DFT results

Na₂Zn(CO₃)₂ (space group No. 148) / r2SCAN / ρ: 3.37 g/cc / energy relative to competing phases: 2 meV/atom / cohesive energy (E_coh): 5.00 eV per atom
Cs₂KAlBr₆ (space group No. 225) / r2SCAN+rVV10 / ρ: 3.91 g/cc / energy relative to competing phases: 31 meV/atom / cohesive energy (E_coh): 3.27 eV per atom
massicot (PbO) / r2SCAN / ρ: 9.04 g/cc / energy relative to competing phases: 11 meV/atom / cohesive energy (E_coh): 4.07 eV per atom [experiment: density = 9.642 g/cm³ (massicot, X-ray density), cohesive energy = 3.4134 eV per atom (yellow, 0 K)]
Li₃BiBrCl₅ (space group No. 1) / r2SCAN / ρ: 3.24 g/cc / cohesive energy (E_coh): 3.12 eV per atom